Formula; Space group; System; Theory; Remark; ZPL (e⁻ capture at q = +1) [eV]; Franck–Condon shift for electron capture at charge +1 [eV]; Average phonon energy ⟨ħω⟩ for electron trapping at a defect of charge +1 [meV]; Lower bound on the Huang–Rhys factor S for electron capture in charge state +1; Classical barrier height E_b for radiationless electron capture at defect charge +1 [eV]; E_em (radiative e⁻ capture, initial charge +1) [eV]
boron carbide; Cm; W_i defect; DD-RSH-CAM; "a lower state may be missing; a charge may not be stable; this method missed its lab check on levels"; 2.36; 0.14; 92; 1.5; 8.69; 2.21